At the harmonic transition-state theory on r²SCAN+rVV10//rev-vdW-DF2 level, Si₂Cl₆* dissociation to 2 SiCl₃* on the Si-terminated (112) surface of tetragonal MoSi₂ with 6.5 Cl adatoms per nm² (A = 1.24 nm²) (remark: the same calculation in rev-vdW-DF2 missed its lab check on clean surfaces' barriers; the surface itself rearranges; the layer rearranges into a higher form than its reference, and a lower one may exist; may include a further rebuilding of the surface; a lower path, on which other bonds change too, may exist; may be too fast, as any rise to the separated fragments isn't counted) shows a log10 kf(200 °C) in s⁻¹ of -29.5, a log10 kf(300 °C) in s⁻¹ of -22.4, a log10 kf(400 °C) in s⁻¹ of -17.4 and a decadic logarithm of the reactive sticking coefficient at 300 °C in the absence of blocking by the layer of -35.1.
According to HSE06-D3(BJ)//r²SCAN+rVV10, the etch step (*Ge)GeH(OH)2 + HF(g) → *GeH + GeHF(OH)2(g) (HF breaking the last Ge-Ge back bond) on Ge(111) with a single hydrogen atom chemisorbed on each first-layer germanium atom (in-plane cell area of 1.25 nm²) (remark: not checked against measurements) has a binding energy of the reactant to the surface (negative if bound) of -0.50 eV, an overall reaction energy (isolated reactants to isolated products) of 0.12 eV, an energy of reaction from infinitely separated reactants to surface-bound products prior to desorption of -0.15 eV and a desorption energy of the gas-phase product of 0.27 eV.
According to r²SCAN ΔSCF on HSE06 geometries, an O atom (bonded to 1 C at 1.26 Å and 1 Si at 1.74 Å with an angle of 134°; bonded to the added C; 1.2 Å into the amorphous SiO2 from the interface) at interstitial C (charge 0; 1.1 Å into the amorphous SiO2 from the interface) in a stack of SiO₂ film on (11̄00)-oriented 4H-SiC (remark: atoms' shifts narrowly missed their lab check; one small model of the interface) has an O 1s chemical shift from the average binding energy in the bulk-like region of the amorphous SiO₂ in the absence of the defect of 1.03 eV.
At the r²SCAN+rVV10//rev-vdW-DF2 level, the reaction Co(tmeda)Cl2* → Co(tmeda)Cl* + Cl* on Co/Si-terminated CoSi(100) precovered with 2.6 N(CH3)2 per nm² (1.56 nm² cell, tmeda: tetramethylethylenediamine) (remark: the same calculation in rev-vdW-DF2 missed its lab check on clean surfaces' barriers; the energy of spin polarization is rev-vdW-DF2's; no saddle was found on the path; the slab's lower magnetic state isn't used) shows an E_max(covered) − E_max(clean) along the proposed path, each referenced to the gas of 1.66 eV.
At the r²SCAN+rVV10 level, a surface Hf atom (bonded to 6 O, and to Cl of the adsorbate; 3.1 Å below the adsorbate-free surface's top heavy atom) beside the adsorbed product of the step O-H* + ZrCl4 → O-ZrCl3* + HCl on a-HfO₂ (6.7 OH/nm²) (surface concentration Γ = 0.84 nm⁻²) (remark: one small patch, and a learned potential made the glass; the product may have lower forms) shows a minimum Hf–O bond length of 2.04 angstrom, a d_max(Hf–O) of 2.23 angstrom and a length of the Hf-Cl bond to the adsorbed species of 2.86 angstrom.
According to RPA@PBEsol//r²SCAN+rVV10, the reaction HF(g) → HF(surface, split or whole) on AlN(0001), with three F for every four top Al atoms, after adsorbing 4.0 HF per nm² (1.00 nm² cell) (remark: not checked against measurements; a rebuilt layer, which a real surface needn't reach; the polar slab has an unscreened field) has a mean ΔE_rxn from zero up to this coverage of -2.18 eV.
According to PBEsol on r²SCAN geometries, Mo on Si's site in ZrSi2 (Cmcm) (the lowest of the inequivalent sites) (remark: not checked against measurements) has a heat of solution of molybdenum (references: bulk Mo and bulk Si) of 2.07 eV.
At the optB88-vdW on rev-vdW-DF2 geometries level, an ordered monolayer of the carboxylic acid C13H10O2 (R-COOH → RCOO* + ½ H2, R = biphenyl-4-yl) on clean Rh(111) (packing density 4.6 molecules/nm², 2 per supercell) (remark: not checked against measurements) shows an average reaction energy per adsorbate (uncoated surface and gas as reference, negative = favourable) of -1.87 eV.
According to r2SCAN, W-for-Si substitution at the Si-terminated CoSi₂(111)/N-terminated TaN(0001) (WC-type) CSL interface (site of lowest segregation energy, one solute atom per 0.86 nm², near-coincidence match of 7:12 surface cells, in-plane rotation 10.9°, misfit accommodated by straining TaN -2.2% and -2.2%) (remark: an idealized interface, with no sites tried inside the TaN; a lower structure may exist; the clean interface may be only metastable) has a shortest W-N distance from the solute of 1.88 angstrom, a shortest W-Co distance from the solute of 2.40 angstrom, a Bader charge of the tungsten solute of 1.67 e, a Hirshfeld-partitioned magnetic moment of solute W of 0.00 μ_B and a Voronoi atomic volume of segregated W of 10.7 Å^3.
At the rev-vdW-DF2 level, the elementary step CH₃F* → CH₃* + F* on the Si-terminated (210) surface of HfSi (cell with b < c < a) (remark: a structure isn't fully relaxed) shows a breaking C-F bond distance at the TS of 2.01 angstrom, a modulus of the imaginary harmonic frequency of the transition structure on a rigid slab of 271 1/cm, a net Bader charge on the adsorbate in the activated complex of -0.45 e and a ΔE_ZPE‡ for the forward reaction of -0.13 eV.
According to HSE06, N substituting for O near the a-HfO₂/a-InGa₃Zn₂O₈ interface (d = 1.5 Å from interface 1 into a-InGa₃Zn₂O₈, first shell 2 Ga / 1 Hf) (remark: one site in one model; a nearby site is lower; a lower state of another sort isn't counted; includes a wider rearrangement of the stack; not converged with the cell's size; an unsure charge correction; this method missed its lab check) has an effective U for charge state +2 of -0.31 eV.
At the r²SCAN+rVV10 level, initially bare ZrN(100), after adsorbing 14.3 Cl per nm² (0.84 nm² cell) (remark: a rebuilt layer, which a real surface needn't reach; its electronic state is in doubt; the slab may be too thin; this coverage is unstable against its neighbours, or a lower structure was missed) shows an electron work function of 5.13 eV and a Φ(modified) − Φ(unmodified) of 2.84 eV.
According to r2SCAN, an O atom (bonded to 2 In and 1 Ga at 1.85 to 2.13 Å) in a-InGaO (In:Ga = 3:1) (quenched sample no. 5, free of defects) (remark: such values missed their lab check; a learned potential made the glass) has a ¹⁷O quadrupole coupling constant (C_Q) of 4.04 MHz and an electric field gradient asymmetry parameter of 0.39.
According to HSE06, interstitial N in monoclinic ZrO2 (P21/c) (net spin 1 μB at charge -2 and 0 μB at charge -3) (remark: one charge is never the lowest (negative U)) has a (−2/−3) triple acceptor level above the valence band of 2.91 eV and a (−2/−3) triple acceptor level below the conduction band of 2.38 eV.
At the rev-vdW-DF2 level, one Sc_Si substitutional defect at 0.3 Å depth under the C49-TiSi₂(021) surface with Si termination (a < c < b setting) (remark: this method missed its lab check on pure metals; the real surface would probably be partly covered by its own adatoms) shows a substitution energy of Sc for Si relative to bulk Sc and bulk Si of -0.30 eV and a segregation energy E_seg with respect to the same type of site at a depth of 5.1 Å (negative if this site is favoured) of -1.62 eV.
At the DD-RSH-CAM level, Na on Al's site in Al4Sb3As (P-43m) (an ordered alloy) shows a zero-phonon energy for electron capture at a centre of charge -1 of 0.77 eV, a lattice reorganization energy λ (e⁻ capture, initial q = -1) of 0.24 eV, an average phonon energy ⟨ħω⟩ for electron trapping at a defect of charge -1 of 23 meV, a lower limit on the Huang–Rhys factor for electron capture by a center of charge -1 of 10.3, a classical ΔEb for nonradiative electron capture at charge -1 of 0.30 eV and an emission peak energy for radiative electron capture in charge state -1 of 0.53 eV.